DFT results

Formula; Symmetry; Method; Remark; Result
CaCo₄Ge₂Sn₄; I4̄2m; r2SCAN; -; "number of electrons in occupied 4s states per Ge atom 1.5; centroid of the occupied Ge 4s PDOS (EF = 0) -9.13 eV; number of electrons in occupied 4p states per Ge atom 2.9; centroid of the occupied Ge 4p PDOS (EF = 0) -3.86 eV"
hexagonal perovskite Ba₈CoNb₆O₂₄; -; r2SCAN+U; -; magnetic moment on the cobalt atom 2.65 μ_B
Ni₁₅Sb₄V; P4/mmm; r2SCAN; -; magnetic moment 0.1 Bohr magnetons per atom
Co₃Dy₂Si₅; Ibam; r2SCAN; -; "Dy-5d N(EF) per eV per Dy atom 0.46; Co-3d N(EF) per eV per Co atom 0.72; Si-3p N(EF) per eV per Si atom 0.22"
C₂₀H₁₂MnN₂O₄; C2/c; r2SCAN+rVV10; -; "me* at 21° from the ab-plane normal 4.2 m_0; me* (5° from [101̄]) 6.6 m_0; electron effective mass along the b axis 18 m_0"
BaCu₅La₄O₁₂; P4/m; HSE06; -; calculated minimum direct band gap 3.08 eV
Ga₄MoRu₅; P4/mmm; r2SCAN; -; "mean Mo Bader volume 13.1 Å3; mean Ru Bader volume 16.1 Å3; mean Ga Bader volume 10.9 Å3"
MoO₁₀Pu₄; R3̄m; HSE06; -; calculated band gap 1.6 eV
AlO₆Ru₂; P321; r2SCAN; -; "Al-3p N(EF) per eV per Al atom 0.008; Ru-4d N(EF) per eV per Ru atom 0.51; O-2p N(EF) per eV per O atom 0.078"
Au4SiSb; P-1; r2SCAN; -; "bare plasma frequency ωpl 3.47 eV; root-mean-square Fermi velocity 5.80 ×10⁵ m/s; resistivity–mean free path product (ρλ) 25.4 ×10⁻¹⁶ Ω m²; minimum plasma energy ħω_p 3.11 eV; largest principal value of ωp 3.86 eV; best-axis ρλ 21.1 ×10⁻¹⁶ Ω m²"
Au4Zn2AlSn; R-3m; r2SCAN; -; calculated band gap 0.0 eV
CsAgHBr3; C2/m; r2SCAN+rVV10; -; energy spacing of the two uppermost valence bands 0.00 eV
Br₈HgPb₂Sn; P2/m; r2SCAN+rVV10; -; "E_hull 60 meV atom⁻¹; atomization energy per atom 2.67 eV per atom; mass per unit volume 5.58 g/cm3; ΔHf (incl. SOC) -0.758 eV per atom"
AgCu₆Pt; P4/mmm; r2SCAN; -; "shear modulus G 60.4 GPa; tensile modulus 161 GPa; Poisson's ratio ν 0.34; mass per unit volume 11.2 g/cm3; bulk modulus 164 GPa; universal elastic anisotropy (AU) 1.2"
Sc3Ni20B6; Fm-3m; r2SCAN; -; "interband ε2 at 3 eV 15; interband ε2 at 5 eV 6.9"
ZrPdZn2; F-43m; r2SCAN; metallic, and in good metals electrons carry most of the heat; "bulk-to-shear modulus ratio 4.29; longitudinal acoustic velocity 4.56 km s⁻¹; transverse speed of sound 1.92 km s⁻¹; average elastic wave velocity vm 2.18 km s⁻¹; TD 257 K; κph,min 0.73 W/(m K)"